{"compound": "hydrolytic cleavage of the germanium–silicon bond of the SiGe model compound GeH2(SiH3)-SiH3 by H2O in an aqueous medium", "system": "+6 explicit H2O, pure H2O, direct, no adduct", "method": "PBE0-D3(BJ)/SMD//B3LYP-D4", "remark": "this method missed its lab check; no saddle was found, so a constrained structure stands in for it", "Gibbs energy of the first transition state relative to the separated reactants (Ge-O forms, Ge-Si breaks and 2 H transfers, 25 °C) [kJ/mol]": 186.6}
{"compound": "one He atom on free-standing graphene with a divacancy rebuilt as three pentagons and three heptagons", "method": "transition-state theory on r2SCAN+rVV10", "remark": "not checked against measurements; rough, by a factor of ten or more; no tunnelling", "per-pore rate of crossing the membrane barrier as log₁₀(r/s⁻¹), from the free gas at 25 °C and 1 bar": -76.1, "log10 of the pre-exponential factor in s⁻¹ for permeation per pore from the gas at 1 bar and 25 °C": 4.4, "per-pore rate of crossing the membrane barrier as log₁₀(r/s⁻¹), from the free gas at 400 °C and 1 bar": -30.1, "log10 of the pre-exponential factor in s⁻¹ for permeation per pore from the gas at 1 bar and 400 °C": 5.5}
{"compound": "hexagonal tantalum nitride Ta5N6", "space_group": "P63/mcm", "system": "H interstitial migration", "method": "r2SCAN+rVV10 on rescaled r2SCAN geometries", "remark": "not checked against measurements; the real crystal is probably full of vacancies, unlike this ideal one", "Em along [001] (no ZPE) [eV]": 1.81, "migration energy Em along [001] including r2SCAN ZPE [eV]": 1.63}
{"compound": "trigonal vanadium nitride V2N", "space_group": "P-31m", "system": "Cd impurity, chemical potentials bounded by the elemental phases or spontaneous vacancy formation, competing compounds not considered", "method": "PBEsol on r2SCAN geometries", "remark": "the same calculation in r2SCAN missed its lab check", "activation energy for V-vacancy-mediated diffusion at equilibrium under V-rich conditions, referenced to the most stable site [eV]": 5.39, "equilibrium activation energy Q for diffusion via V vacancies in the N-rich limit, measured from its lowest-energy site [eV]": 3.70}
{"compound": "Au", "space_group": "Fm-3m", "system": "Ta migration by the vacancy mechanism, path: the lowest for long-range travel, on Au's site, paired with a vacancy of Au", "method": "DFT (PBEsol)", "remark": "this method missed its lab check", "lowest principal component of the activation elastic dipole tensor, transition state minus the orientation average of the ground state (positive if the crystal expands) [eV]": -0.5, "ΔP2 (ΔP1 ≤ ΔP2 ≤ ΔP3), principal values of the saddle-point elastic dipole minus the orientation-averaged ground-state dipole, positive = expansive [eV]": 2.1, "largest principal value of the saddle-point elastic dipole tensor relative to the orientationally averaged ground-state dipole tensor (positive for lattice expansion) [eV]": 8.5}
{"compound": "SiGe (F-43m) with V on 1.56% of the Ge sites (3.7×10²⁰ cm⁻³)", "system": "ordered alloy, periodic array of neutral dopants, at the undoped r2SCAN lattice, no spin-orbit coupling", "method": "TASK on r2SCAN geometries", "remark": "not checked against measurements", "spin magnetic moment per dopant atom [μB]": 2.58, "V magnetic moment [μB]": 2.27, "local magnetic moment on the neighbors of V [μB]": -0.20}
{"compound": "Al-terminated NiAl(100) slab with one Ni atom substituted for Al in its uppermost atomic plane", "method": "BEEF-vdW on rescaled rev-vdW-DF2 geometries", "remark": "the same calculation in rev-vdW-DF2 missed its lab check on pure metals", "solute segregation energy (zero at the corresponding site 5.7 Å deep, negative where this site is more stable) [eV]": -0.94}
{"compound": "monoclinic gallium aluminum nitride GaAl7N8", "space_group": "Cm", "system": "Ar interstitial, ordered alloy, under the most favorable growth conditions for the defect, Δμ_Ar = 0 eV relative to the elemental phase", "method": "r2SCAN with HSE06 band edges", "remark": "a lower state may be missing; the guest may have taken a host atom's site; an unsure finite-size correction; not checked against measurements", "defect formation energy of the +3 charge state for EF at the valence band edge [eV]": 6.46}
{"compound": "clean Si(001)-2×1 with its top two layers of Ge", "system": "neutral Bi atom on Si's site, 2.36 nm² supercell", "method": "RPBE//r2SCAN+rVV10", "remark": "r2SCAN+rVV10 missed its lab check; includes a rearrangement of the surface; may include the trapping of the dopant's carrier; the reference's carrier lies at the surface, so it depends on that one's depth", "energy change on moving the atom from the ninth to the third layer, beneath a dimer row [eV]": -0.66}
{"compound": "HfN", "space_group": "Fm-3m", "system": "He trapped at a vacancy of Hf, He next to 6 N", "method": "PBEsol on rescaled r2SCAN geometries", "remark": "not checked against measurements", "interstitial He–vacancy binding energy without zero-point correction (positive = attractive) [eV]": 3.60, "He–vacancy binding energy (relative to interstitial He, positive for attraction, with r2SCAN ZPE correction) [eV]": 3.65}
{"compound": "cubic gallium arsenide GaAs", "space_group": "F-43m", "system": "primary As recoil, PKA bonded to 4 Ga, 144-atom supercell, T = 0 K, recoil about 3° off [110] and 33° from the direction to a bonded neighbor, impact parameter 0.2 Å with the As atom 4.0 Å ahead", "method": "r2SCAN molecular dynamics", "peak displacement of the struck atom (15.7 eV recoil) [Å]": 3.51}
{"compound": "reaction Cu(hfac)2(g) + 7/3 Al(CH3)3(g) → CuAl2(s) + 1/3 Al(hfac)(CH3)2(g) + CF2CCHCCF(g) + 19/3 CH3F(g) + 10/3 CO(g) + 2/3 HF(g)", "system": "hfac: hexafluoroacetylacetonate", "method": "ωB97M(2) with measured sublimation enthalpies and rev-vdW-DF2's formation energy of the solid", "remark": "the same calculation in ωB97M-V missed its lab check", "ΔH_rxn(298 K) [eV]": 5.58}
{"compound": "Hf(CH3)2Cp2 adsorbed on Si-terminated HfSi(210) (axes b < c < a)", "method": "rev-vdW-DF2", "remark": "this method missed its lab check on binding energies", "free energy of adsorption with harmonic vibrational contributions at 200 °C and 10 Pa [eV]": 0.14, "free energy of adsorption with harmonic vibrational contributions at 300 °C and 10 Pa [eV]": 0.42, "free energy of adsorption with harmonic vibrational contributions at 400 °C and 10 Pa [eV]": 0.71}
{"compound": "amorphous In-Ga oxide (In:Ga = 1:1)", "system": "O atom (bonded to 2 In and 1 Ga at 1.83 to 2.36 Å), defect-free, quenched sample 8", "method": "HSE06 on r2SCAN geometries", "remark": "such values missed their lab check; a learned potential made the glass", "¹⁷O quadrupolar coupling constant C_Q [MHz]": 5.80}
{"compound": "c-BN:Be (F-43m) with Be_B on 6.25% of B sites, 5.3×10²¹ cm⁻³", "system": "neutral dopants on a regular lattice, r2SCAN cell of the dopant-free crystal, SOC off", "method": "LAK on r2SCAN geometries", "remark": "the same calculation in HSE06 missed its lab check", "optical mass m_opt of the pristine host in the rigid-band approximation (RBA) at equivalent hole doping [mₑ]": 0.752, "bare plasma frequency ωp of the pristine host under rigid-band p-type doping to the same carrier density [eV]": 3.12}
{"compound": "cubic ruthenium silicide RuSi", "space_group": "Pm-3m", "system": "Zn impurity, chemical potentials bounded by the elemental phases or spontaneous vacancy formation, competing compounds not considered", "method": "DFT (r2SCAN)", "remark": "this method missed its lab check; may not be converged with the cell's size; this route is in doubt", "Q (V_Si mechanism, equilibrium, Ru-rich, from the most stable site) [eV]": 2.28, "activation energy for Si-vacancy-mediated diffusion at equilibrium under Si-rich conditions, referenced to the most stable site [eV]": 2.55}
{"compound": "ZrB2", "space_group": "P6/mmm", "system": "interstitial Ta", "method": "RPBE on r2SCAN geometries", "remark": "not checked against measurements; may not be converged with the cell's size", "heat of solution of Ta from bulk tantalum [eV]": 12.78}
{"compound": "beta-Si3N4", "space_group": "P63/m", "system": "interstitial C, charge -2, no free-carrier scattering, 1e20 defects/cm³", "method": "PBEsol (partly with r2SCAN force constants) + T-matrix and Boltzmann transport", "remark": "the same calculation in r2SCAN missed its lab check on dopants that give free carriers; the defect's scattering is probably a little low; this method makes the pure crystal's conductivity far too high", "300 K lattice thermal conductivity k⊥c [W/m-K]": 57.4, "κph(300 K) along c [W/m-K]": 106}
{"compound": "short-circuited Ru(0001)/wurtzite AlN(0001)/Ru(0001) capacitor", "system": "8 cation planes thick, hcp Ru strained to fit the film, abrupt single-domain model, with 2/3 N added for each outermost cation at its top interface, polarized away from the top interface, planes counted from the interface that the polarization points away from", "method": "r2SCAN+rVV10", "remark": "not checked against measurements", "mean Bader charge per cation in cation plane 7 [e]": 2.39, "mean Bader charge per cation in cation plane 8 [e]": 2.27}
{"compound": "Hf-substituted perovskite BaZrO3 (2 Hf on Zr sites per 8 formula units)", "system": "one quasi-random cell, stress-free, space group Cmcm, pseudocubic axes a ≤ b ≤ c", "method": "DFT (PBEsol)", "remark": "the same calculation in PBEsol on the r2SCAN+rVV10 structure missed its lab check; its symmetry isn't settled", "optical relative permittivity parallel to a": 4.88, "high-frequency dielectric constant along b": 4.90, "c-axis electronic dielectric constant": 4.90}
{"compound": "hexagonal tungsten carbide WC", "space_group": "P-6m2", "system": "S bound to the W vacancy, S adjacent to 2 C", "method": "PBEsol on rescaled r2SCAN geometries", "remark": "not checked against measurements", "interstitial S–vacancy binding energy without zero-point correction (positive = attractive) [eV]": 5.82, "S–vacancy binding energy (relative to interstitial S, positive for attraction, with r2SCAN ZPE correction) [eV]": 5.85}
{"compound": "a shorted capacitor of tetragonal (P4mm) PbTiO3 (001) on SrO-ended SrRuO3(001) and under Pd(001)", "system": "17 cation planes thick, ending in TiO2, cubic perovskite SrRuO3 and fcc Pd strained to fit the film, abrupt single-domain model, polarized toward the top interface, planes counted from the interface that the polarization points away from", "method": "r2SCAN+rVV10", "remark": "not checked against measurements", "mean Bader charge per cation in cation plane 1 [e]": 2.31, "mean Bader charge per cation in cation plane 2 [e]": 1.44, "mean Bader charge per cation in cation plane 3 [e]": 2.32, "mean Bader charge per cation in cation plane 4 [e]": 1.44, "mean Bader charge per cation in cation plane 5 [e]": 2.32, "mean Bader charge per cation in cation plane 6 [e]": 1.44}
{"compound": "Si–Si bond cleavage in the silicon cluster model SiH3-SiH3 by HF2⁻ in aqueous solution", "system": "4 additional explicit water molecules, 1 M etchant, associative mechanism", "method": "r2SCAN-D4/SMD//B3LYP-D4", "remark": "this method missed its lab check; no saddle was found, so a constrained structure stands in for it", "Gibbs free energy of TS2 (Si–Si bond cleavage) relative to the separated reactants at 25 °C [kJ mol⁻¹]": 94.1}
{"compound": "4H-CSi", "system": "pair made of a Si-on-C antisite and Al substituting for Si, 4H polytype, charge 0, spin 1/2, on the quasi-cubic site of C and the quasi-cubic site of Si, about C3v symmetry, nucleus: Si with 4 C at 1.90 Å, 3.2 Å from the atom with the most spin", "method": "PBEsol on HSE06 geometries", "remark": "the isotropic part lacks core polarization", "²⁹Si isotropic hyperfine coupling constant [MHz]": -23.9, "axial spin-dipolar term b of the ²⁹Si A-tensor (A∥ = a_iso + 2b) [MHz]": -0.32}
{"compound": "the reaction Ni(Me-amd)2* → Ni(Me-amd)* + Me-amd* on Ni/Si-terminated NiSi(111) precovered with 5.2 Cl per nm²", "system": "1.54 nm² cell, Me-amd: N,N'-dimethylacetamidinate", "method": "harmonic transition-state theory on r2SCAN+rVV10//rev-vdW-DF2", "remark": "the same calculation in rev-vdW-DF2 missed its lab check on clean surfaces' barriers; the layer rearranges into a higher form than its reference, and a lower one may exist; the saddle has no imaginary mode on a rigid slab; the surface itself rearranges; the search may have missed a lower arrangement of the layer; may be too fast, as any rise to the separated fragments isn't counted", "log₁₀ of the forward rate constant kf (s⁻¹) at 200 °C": 11.1, "log₁₀ of the forward rate constant kf (s⁻¹) at 300 °C": 11.4, "log₁₀ of the forward rate constant kf (s⁻¹) at 400 °C": 11.6}
{"compound": "Pd(111) with a terrace Br density of 1.0 per nm²", "system": "etch step *PdBr + *Br → PdBr2(g) (the Pd is an adatom, and takes Br from the terrace), 1.05 nm² supercell", "method": "r2SCAN+rVV10", "remark": "not checked against measurements; r2SCAN+rVV10's magnetism here may be an artefact; the open-shell product is less sure", "E_des(product) [eV]": 4.43, "negative of the adsorption energy of the gaseous product in its most stable adsorbed form found [eV]": 4.64}
{"compound": "C on Ga's site with added H near the interface of Si3N4 on the polar faces of GaN", "system": "3.7 Å into the GaN from interface 1, the Ga face, (0001), of GaN against Si3N4", "method": "HISS", "remark": "one site in one model; the passivant doesn't stay bonded at the defect; the same calculation in HSE06 missed its lab check", "(+2/0) charge transition level above the VBM of GaN [eV]": 2.37}
{"compound": "cubic InP", "space_group": "F-43m", "system": "In-on-P antisite, charge +2, spin 1, about C3v symmetry, nucleus: In with 4 P at 2.54 to 2.57 Å, 6.49 Å from the atom with the most spin, mean of 6 alike", "method": "DD-PBE0 on HSE06 geometries", "remark": "the ground state is unsure; the isotropic part lacks core polarization", "¹¹⁵In isotropic hyperfine constant [MHz]": 21.6, "b(¹¹⁵In) (A∥ = a + 2b) [MHz]": 3.39}
{"compound": "Cu2O", "space_group": "Pn-3m", "system": "interstitial Ge, in the lowest form on its migration path", "method": "DFT (PBEsol)", "remark": "a rival form or path lies close; not checked against measurements", "V_rel (q = +2, EF = VBM) [Å³]": 13.7, "defect relaxation volume in charge state +2 at EF = E_CBM [Å³]": 19.6}
{"compound": "(101)-oriented alpha-cristobalite SiO2 with 4.9 Q3 Si-OH surface sites per nm²", "system": "band of the symmetric C-H stretch of CH3 bonded to N (2 modes per cell) at the reacting site after the step O-SiMe3* + Sn(NMe2)4 → O-Sn(NMe2)3* + SiMe3(NMe2) (earlier: SiMe3(NMe2) binds at O-H and loses NMe2 as HNMe2), 1.6 nm² surface cell", "method": "DFT (PBEsol)", "remark": "the product may have lower forms", "average length of the bonds undergoing the stretching vibration [Å]": 1.109}
{"compound": "hydroxylated monoclinic HfO2(001), with 7.6 bridging OH per nm²", "system": "surface Hf atom (bonded to 6 O, and to N of the adsorbate; 1.1 Å below the adsorbate-free surface's top heavy atom) beside intact adsorbed pyridine, coverage 0.95 per nm²", "method": "PBEsol ΔSCF on r2SCAN+rVV10 geometries", "remark": "its lab check passed, but had no case like this; its calibration, in a metal, may not carry over; less sure for a transition metal in a compound", "BE(Hf 4f7/2) relative to E_vac of the surface prior to adsorption (single-line experimental calibration) [eV]": 20.94}
{"compound": "hydroxylated (0001) surface of wurtzite ZnO with 5.6 bridging OH groups per nm²", "system": "surface O atom (bonded to 2 H and Zn; donating an H bond to Cl, donating an H bond to O; 0.6 Å above the adsorbate-free surface's top heavy atom) beside reacted HCl (split into Cl (on Zn) and H (on O)), coverage 0.92 × 10¹⁴ cm⁻²", "method": "r2SCAN on r2SCAN+rVV10 geometries", "remark": "the slab has an unscreened polarization field; other products may be lower", "ground-state QTAIM charge of O [e]": -1.33, "Bader charge of O with the core hole (hole charge included) [e]": -1.04}